Simulation summary

## CdZn3S4 [Pm]
PBEsol results
average distance from the S site to its 4 nearest neighbors: 2.373 Å

## LiAuS2 [C2/c]
PBE results
average distance from the S site to its 4 nearest neighbors: 2.467 Å